Computed values

At the r2SCAN on r2SCAN+rVV10 geometries level, a surface Ti atom (bonded to 5 O, and to I of the adsorbate; 0.8 Å below the adsorbate-free surface's top heavy atom; one of 3 alike) beside intact adsorbed HfI4 on clean anatase TiO₂(101) (coverage 0.86 per nm²) shows a Q_Bader of Ti (ground state) of 2.23 e and an initial-state Ti 2p3/2 CLS range over like atoms (max − min) of 0.23 eV.